Calculated properties

1. clean Ru(0001), band of the bend of CH bonded to two C and Ru (mixed with the C-C stretch of CH bonded to two C and Ru; the 5th highest in wavenumber of 7 such; one mode per cell) at the reacting site after the step RuCp2 → Ru(C5H5)* + C5H5*, simulation cell of 1.0 nm²: r2SCAN+rVV10 (remark: such values missed their lab check in r2SCAN+rVV10; the product may have lower forms) harmonic wavenumber 956 cm-1, ν̃_harm with H replaced by ²H 746 cm-1
2. hydroxyl-bearing (111) face of In2O3 (bixbyite structure) with 3.4 OH per nm² in bridging sites, band of the symmetric Mo-O stretch of O bonded to In and Mo (one mode per cell) at the reacting site after the step O-H* + MoO2Cl2 → O-MoO2Cl* + HCl, simulation cell of 1.8 nm²: rev-vdW-DF2 (remark: such values missed their lab check in r2SCAN+rVV10; the product may have lower forms) harmonic wavenumber 934 cm-1
3. α-cristobalite SiO2(101) with 4.9 single silanols per nm², band of the O-H stretch of weakly hydrogen-bonded OH bonded to Si (mixed with the O-H stretch of OH bonded to Si; one mode per cell) at the reacting site after the step B-O-H* + HfCl4 → B-O-HfCl3* + HCl (earlier: BCl3 binds at O-H and loses Cl as HCl, then H2O replaces the grafted group's Cl with OH, releasing HCl (twice)), 1.6 nm² cell: rev-vdW-DF2 (remark: such values missed their lab check in r2SCAN+rVV10; the product may have lower forms) harmonic wavenumber 3628 cm-1
4. diamond-cubic Ge [Fd-3m], C on Ge's site next to In on Ge's site, at the measured lattice, charge -1, C3v symmetry, local vibrational mode: the 2nd highest of 2, mainly a stretch of In-C: HSE06 hybrid DFT harmonic vibrational frequency (64-site supercell, single k-point) 528 cm-1
5. ZB GaAs, Se substituting for As complexed with C substituting for As (SeAs–CAs), charge 0, Cs symmetry, local vibrational mode: the 2nd highest of 3: PBEsol at r2SCAN's lattice harmonic vibrational frequency (64-site supercell, single k-point) 566 cm-1
6. 4H-SiC, Ga substituting for Si complexed with antisite C on the Si sublattice (GaSi–CSi), 4H polytype, charge 0, Cs symmetry, local vibrational mode: the highest of 3, mostly of atoms other than the defect's C, in a phonon gap: PBEsol at r2SCAN's lattice (remark: its lab check passed, but had no case like this) harmonic wavenumber 714 cm-1
7. clean Mo(110), band of the C-H stretch of CH3 bonded to three Mo (the higher in wavenumber of 2 such; one mode per cell) at the reacting site after the step Pt(MeCp)Me3 → Pt(MeCp)Me2* + Me*, simulation cell of 1.1 nm²: r2SCAN+rVV10 (remark: such values missed their lab check in r2SCAN+rVV10; other bonds also changed, which the equation doesn't show; the product may have lower forms) harmonic wavenumber 2952 cm-1, Morse estimate of the anharmonic vibrational wave number 2803 cm-1, ν̃_harm with H replaced by ²H 2169 cm-1
8. bare (0001) surface of hexagonal La2O3, band of the rock of CH3 bonded to Si (mixed with the antisymmetric Si-C stretch of CH3 bonded to Si; the lower in wavenumber of 2 such; 2 modes per cell) at the reacting site after the step SiMe3(NMe2) → SiMe3* + NMe2*, simulation cell of 1.2 nm²: GGA-PBEsol (remark: such values missed their lab check in r2SCAN+rVV10; the product may have lower forms) mean harmonic wavenumber weighted by IR intensity 729 cm-1
9. clean Ag(111), band of the rock of CH3 bonded to N (mixed with the antisymmetric N-C stretch of CH3 bonded to N; the 3rd highest in wavenumber of 3 such; one mode per cell) at the reacting site after the step SiMe3(NMe2) → SiMe3* + NMe2*, simulation cell of 1.2 nm²: rev-vdW-DF2 (remark: such values missed their lab check in r2SCAN+rVV10; the product may have lower forms) harmonic wavenumber 1009 cm-1
10. hydroxylated α-Al2O3(0001), with 15.3 bridging OH per nm², band of the bend of OH bonded to two Al and Ru (the 2nd highest in wavenumber of 3 such; one mode per cell) at the reacting site after the step O-H* + Ru(EtCp)2 → O-Ru(EtCp)* + EtCpH, 1.4 nm² cell: GGA-PBEsol (remark: such values missed their lab check in r2SCAN+rVV10; the product may have lower forms) harmonic wavenumber 1022 cm-1
11. HfSiO4 [I41/amd], B on Si's site next to a vacancy of O, charge 0, Cs symmetry, local vibrational mode: the 2nd highest of 2: HSE06 at r2SCAN's lattice (remark: its lab check passed, but had no case like this; may lie within the host's longitudinal optical band) harmonic wavenumber 1155 cm-1
12. hydroxylated (-111) face of monoclinic-phase HfO2 with singly coordinated OH at 2.3 nm⁻² and bridging OH at 2.3 nm⁻², band of the Hf-O stretch of O bonded to Hf and Mo (mixed with the skeletal bend at Mo bonded to four F and three O; symmetric Mo-F stretch of F bonded to Hf and Mo; one mode per cell) at the reacting site after the step O-MoF5* + H2O → O-MoF4(OH)* + HF (earlier: MoF6 binds at O-H and loses F as HF), simulation cell of 1.3 nm²: r2SCAN+rVV10 (remark: such values missed their lab check in r2SCAN+rVV10; other bonds also changed, which the equation doesn't show; the product may have lower forms; less sure, as it couples to atoms that were held) harmonic wavenumber 398 cm-1
13. β-Si3N4(0001) with 6.0 NH2/nm² and 6.0 NH/nm², band of the antisymmetric N-H stretch of hydrogen-bonded NH2 bonded to Si (one mode per cell) at the reacting site after the step N-H* + RuCp2 → N-Ru(C5H5)* + CpH, simulation cell of 1.5 nm²: GGA-PBEsol (remark: such values missed their lab check in r2SCAN+rVV10; the product may have lower forms) harmonic wavenumber 3434 cm-1
14. amorphous InGaZnO4 surface carrying 6.9 × 10¹⁴ OH/cm², band of the antisymmetric W-F stretch of F bonded to W (mixed with the W-O stretch of OH bonded to Ga and W; the lower in wavenumber of 2 such; one mode per cell) at the reacting site before the step O-WF5* + H2O → O-WF4(OH)* + HF (earlier: WF6 binds at O-H and loses F as HF), simulation cell of 1.2 nm²: GGA-PBEsol (remark: such values missed their lab check in r2SCAN+rVV10; one small patch, and a learned potential made the glass; less sure, as it couples to atoms that were held) harmonic wavenumber 529 cm-1
15. clean Cu(111), band of the skeletal bend at CH bonded to two C and Ru (mixed with the antisymmetric Ru-C stretch of CH bonded to two C and Ru; 2 modes per cell) at the reacting site after the step RuCp2 → Ru(C5H5)* + C5H5*, simulation cell of 0.9 nm²: rev-vdW-DF2 (remark: such values missed their lab check in r2SCAN+rVV10; the product may have lower forms) mean harmonic wavenumber weighted by IR intensity 541 cm-1
16. wurtzite ZnO [P63mc], Li on Zn's site next to Si on Zn's site, charge +1, Cs symmetry, local vibrational mode: the 2nd highest of 8 found about its light atoms, mainly a stretch of O-Si: PBEsol at r2SCAN's lattice (remark: its lab check passed, but had no case like this; further local modes may be missing) harmonic wavenumber 793 cm-1
17. clean W(110), band of the antisymmetric Mo-C stretch of C bonded to Mo and O (mixed with the skeletal bend at C bonded to Mo and O; 2 modes per cell) at the reacting site after the step Mo(CO)6 → Mo(CO)5* + CO*, simulation cell of 1.1 nm²: r2SCAN+rVV10 (remark: such values missed their lab check in r2SCAN+rVV10; the product may have lower forms) mean harmonic wavenumber weighted by IR intensity 393 cm-1
18. bare Rh(111), band of the symmetric N-C stretch of CH3 bonded to N (one mode per cell) at the reacting site before the step NMe2* + H* → HNMe2 (earlier: HNMe2 dissociates at a bond to H), 1.0 nm² cell: rev-vdW-DF2 (remark: such values missed their lab check in r2SCAN+rVV10) harmonic wavenumber 896 cm-1
19. cubic Y2O3 [Ia-3], Ca on Y's site next to N on O's site, charge +3, C1 symmetry, local vibrational mode: the highest of 3: r2SCAN meta-GGA (remark: its lab check passed, but had no case like this) harmonic wavenumber 1079 cm-1, harmonic vibrational frequency with the defect's ¹⁴N replaced by ¹⁵N 1058 cm-1
20. clean Al(111), gain peak (mostly the rock of CH3 bonded to N; the lower in wavenumber of 2 such) in the infrared difference spectrum (after less before, reacting groups only, field normal to the surface, 20 cm-1 line width) of the step SiMe3(NMe2) → SiMe3* + NMe2*, simulation cell of 1.1 nm²: r2SCAN+rVV10 (remark: such values missed their lab check in r2SCAN+rVV10; the product may have lower forms) harmonic wavenumber 1136 cm-1
21. Ir(111), with a quarter layer of O in fcc hollows (2×2), band of the C-C stretch of CH bonded to two C and Ru (mixed with the bend of CH bonded to two C and Ru; the higher in wavenumber of 2 such; 2 modes per cell) at the reacting site after the step RuCp2 → Ru(C5H5)* + C5H5*, 1.0 nm² cell: r2SCAN+rVV10 (remark: such values missed their lab check in r2SCAN+rVV10; the product may have lower forms) mean harmonic wavenumber weighted by IR intensity 1372 cm-1, ν̃_harm with H replaced by ²H 1344 cm-1
22. B1 MgO, H in an interstitial position complexed with Ga substituting for Mg (H_i–Ga_Mg), charge -2, C3v symmetry, local vibrational mode: the 2nd highest of 2, 2-fold degenerate: PBEsol at r2SCAN's lattice harmonic vibrational frequency (78-site supercell, single k-point) 1597 cm-1
23. H-terminated Si(110) (apart from the reaction site), band of the Si-H stretch of SiH bonded to Ge and two Si (one mode per cell) at the reacting site after the step SiHCl3(g) → SiHCl2* + Cl* (at two bonded surface atoms (bare Ge and bare Ge)), simulation cell of 1.3 nm²: r2SCAN+rVV10 (remark: the product may have lower forms) harmonic wavenumber 2183 cm-1, Morse estimate of the anharmonic vibrational wave number 2105 cm-1, ν̃_harm with H replaced by ²H 1570 cm-1
24. C [Fd-3m], Sn on C's site next to interstitial C, charge -1, Cs symmetry, further mode above the host's phonon bands: the highest of 3 calculated, largest on a C with 4 C as neighbours: r2SCAN meta-GGA (remark: the defect has a further local mode, which wasn't calculated) harmonic wavenumber 3398 cm-1